Calculated properties

At the PBE level, BaSrTiSnO6 in Pmmm shows an average nearest-neighbor distance around Sr (CN = 12) of 2.858 angstrom.

At the LDA level, SrLaSi4 in P2/c shows an average nearest-neighbor distance around Sr (CN = 12) of 3.215 angstrom and an average nearest-neighbor distance around La (CN = 12) of 3.209 angstrom.